When vacancy-assisted Li migration in Al1 Sc1 (Pm-3m, no. 221) (on Al's site, paired with a vacancy of Al) is calculated with RPBE on r2SCAN geometries (remark: the same calculation in r2SCAN missed its lab check; the whole cell distorts, so it may depend on the cell's size; an upper bound), the activation energy of diffusion at a fixed vacancy concentration is 2.61 eV.
We ran a collision-limit estimate on PBE0-D3(BJ) on the gas-phase reaction InMe2(CF3) → InMe2 + CF3 (remark: not checked against measurements) and found that its log10 of an upper bound on the high-pressure rate constant in s⁻¹ (200 °C) is -9.6, its log10 of an upper bound on the high-pressure rate constant in s⁻¹ (300 °C) is -4.7 and its log10 of an upper bound on the high-pressure rate constant in s⁻¹ (400 °C) is -1.2.
When the reaction Rh(acac)(cod)* → Rh(acac)* + cod* on Rh(211) precovered with 5.6 Al per nm² (1.78 nm² cell, acac: acetylacetonate, cod: 1,5-cyclooctadiene) is calculated with optB88-vdW//rev-vdW-DF2 (remark: the same calculation in rev-vdW-DF2 missed its lab check on clean surfaces' barriers; it may split as it lands), the activation barrier from the adsorbed reactant is 0.88 eV.
When the reaction Mo(N(CH3)2)4* → Mo(N(CH3)2)3* + N(CH3)2* on Mo(110) precovered with 11.4 Si per nm² (1.75 nm² cell) is calculated with harmonic transition-state theory on RPBE//rev-vdW-DF2 (remark: includes a transfer of charge that depends on the cell, and is probably overstated; the surface itself rearranges; DFT didn't follow the whole path; may be too fast, as any rise to the separated fragments isn't counted), the log10 of the forward rate constant in s⁻¹ (200 °C) is -2.7, the log10 of the forward rate constant in s⁻¹ (300 °C) is -0.3 and the log10 of the forward rate constant in s⁻¹ (400 °C) is 1.3.
When substitutional Rh at a site 4.6 Å below the Ta(110) surface is calculated with RPBE on rescaled rev-vdW-DF2 geometries (remark: the same calculation in rev-vdW-DF2 missed its lab check on pure metals), the substitution energy (Rh taken from solid Rh, Ta returned to solid Ta) is -1.32 eV.
When the complex formed between IrCl3 and SiCl3 prior to the gas-phase abstraction yielding IrCl2 and SiCl4 (quartet) is calculated with ωB97M-V//ωB97X-D3(BJ) (remark: not checked against measurements; strong spin-orbit coupling is left out), the enthalpy at 298 K relative to the separated reactants is -204.5 kJ/mol.
When an ordered monolayer of the thiol C11H22S (R-SH → RS* + H*, R = undec-10-enyl, H* on a surface anion) on pristine (001) facet of monoclinic-phase HfO2 is calculated with BEEF-vdW on rev-vdW-DF2 geometries (remark: this kind of calculation missed its lab check; at one density or more, includes a rearrangement of the surface), the packing density with the lowest energy per molecule (out of 2.53 and 3.79) is 2.53 molecules/nm².
We ran r2SCAN + transition-state theory on interstitial hydrogen in amorphous indium zinc oxide (In:Zn = 1:5) (150-atom sample no. 2) (remark: a learned potential made the glass; not checked against measurements) and found that its ratio of the proton's diffusivity to the deuteron's (at 100 °C) is 1.4, its ratio of the proton's diffusivity to the deuteron's (at 200 °C) is 1.3 and its ratio of the proton's diffusivity to the deuteron's (at 300 °C) is 1.3.
We ran transition-state theory on RPBE//r2SCAN+rVV10 on the reaction Br* + H* → HBr(g) (recombinative desorption) at facing atoms of two dimer rows (Ge-Br and Sn-H) on otherwise adsorbate-free Ge(001)-(2×1) (2.56 nm² cell) (remark: r2SCAN+rVV10 missed its lab check on barriers) and found that its log10 of the rate constant of crossing the barrier in s⁻¹ (300 °C) is 6.1, its log10 of the rate constant of crossing the barrier in s⁻¹ (400 °C) is 7.1 and its log10 of the rate constant of crossing the barrier in s⁻¹ (500 °C) is 7.9.
We ran LAK + Landauer transport on Ti in the core of the Σ13 (510)[001] STGB in FCC Al (substituting for Al, 2.46 solute atoms per nm²) (remark: the same calculation in r2SCAN missed its lab check on pure metals' clean boundaries; may not be converged) and found that its specific resistance added to the clean boundary's is 0.221 fΩ m², its specific resistance is 0.526 fΩ m², its mean electron reflection probability is 42.9 % and its Landauer conductance per area is 0.8164 ×10¹⁵ S/m².
When vacancy-assisted Sn migration in C1 Mo1 (P-6m2, no. 187) (on Mo's site, paired with a vacancy of Mo) is calculated with optB86b-vdW on r2SCAN geometries (remark: not checked against measurements; the host rearranges differently round the pair and the lone vacancy), the solute-vacancy binding energy (positive if they attract) is 1.09 eV.
We ran r2SCAN + T-matrix and Boltzmann transport on Au on Ga's site in β-Ga2O3 (C2/m) (octahedral Ga site, neutral, 1e20 defects/cm³, axes b < c < a) (remark: this method missed its lab check) and found that its lattice thermal conductivity at 300 K (along a) is 11.6 W/(m K), its lattice thermal conductivity at 300 K (along b) is 17.7 W/(m K) and its lattice thermal conductivity at 300 K (perpendicular to a and b) is 14.6 W/(m K).
We ran LC-ωPBE-D3(BJ)/SMD//B3LYP-D4 on aqueous-phase scission of the tin–oxygen bond in Sn(OH)3-OSn(OH)3 (a molecular model for SnO2) by the HF2⁻ ion (2 further explicit waters, etchant at 1 mol/L, a path on which the metal first binds the new group) (remark: this method missed its lab check; includes the metal's uptake of water; the metal may hold too few waters; forms with a further bridge, which can be much lower, were left out) and found that its Gibbs energy of the reactant complex relative to the separated reactants (25 °C) is -42.8 kJ/mol, its Gibbs energy of the first transition state relative to the separated reactants (Sn-F forms and H transfer, 25 °C) is -29.5 kJ/mol, its Gibbs energy of the first intermediate relative to the separated reactants (with the bond whole and a new group other than water on the metal, 25 °C) is -91.8 kJ/mol, its Gibbs energy of the second transition state relative to the separated reactants (Sn-F forms, 25 °C) is -78.0 kJ/mol, its Gibbs energy of the second intermediate relative to the separated reactants (with the bond whole and a new group other than water on the metal, 25 °C) is -140.5 kJ/mol and its Gibbs energy of the third transition state relative to the separated reactants (Sn-O breaks, 25 °C) is -84.5 kJ/mol.
When the F-43m AlP host with sulfur incorporated at 3.12% of the phosphorus lattice positions (7.6×10²⁰ cm⁻³) (periodic array of neutral dopants, at the undoped r2SCAN lattice, no spin-orbit coupling) is calculated with HSE06 on r2SCAN geometries (remark: not checked against measurements), the Fermi level above the conduction band edge is 0.352 eV.
We ran rev-vdW-DF2 on an ordered monolayer of the silanetriol C6H3F5O3Si (O-H* + R-Si(OH)3 → O-Si(OH)2R* + H2O, R = pentafluorophenyl) on β-Si3N4(0001) surface with 6.0 OH/nm² and 6.0 NH/nm² (2 molecules per nm², 1 per cell) (remark: this kind of calculation missed its lab check; the silanes aren't cross-linked) and found that its monolayer thickness (from the uncoated surface's top atom to the molecules', not counting H) is 4.6 Å.
When an intermediate species in the vapor-phase ligand exchange of ReF6 with AlI3 producing ReF5I and AlFI2 (doublet, with both the old and the new bonds) is calculated with r2SCAN-D4//ωB97X-D3(BJ) (remark: not checked against measurements; strong spin-orbit coupling is left out), the enthalpy at 298 K relative to the separated reactants is -21.1 kJ/mol.